First-principles data

At the r2SCAN+rVV10, for the best-conducting or the mean polarisation level, CoSb3Th5 in P63/mcm (remark: above a zero of ε1 at 2.44 eV that is too damped to count) shows an energy of the lowest plasmon for the best-conducting or the mean polarisation of 14.83 eV.